Calculated properties

## Cd4HgMgS2Se4 [Cm]
LAK results
remark: doubtful: it includes the strain energy of another functional's geometry
heat of formation: -0.82 eV per atom